Formula	Symmetry	Case	Method	Remark	Calculated band gap [eV]	measured
Al2CuO4 spinel	-	uniaxial strain ε = +1% along [111]	HSE06	doubtful: the run may have ended in a false, metastable or unconverged electronic or spin state	0.00	-
VInO4-III	-	-	r²SCAN	-	3.60	-
ZrO2	Pca21	-	PBEsol	-	3.84	ZrO2 (phase not stated): band gap 5.8 eV (gate oxide)
Cu6ZnO8 (copper zinc oxide)	Fm-3m, cubic	-1.5% uniaxial deformation along [111], cell otherwise fixed	r²SCAN	-	0.00	-
intermetallic Rh7Au	Fm-3m, cubic	-	HSE12s	-	0.00	-
Re2WS2Se2Te2	P3m1, trigonal	-	rVV10	-	0.00	-
intermetallic Hf3Ti2In3	Immm, orthorhombic	under +1.2% shear between [001] and [100]	HSE06	-	0.00	-
Sn2In4Ag2Au3Cu	Pmm2, orthorhombic	-	HISS	-	0.00	-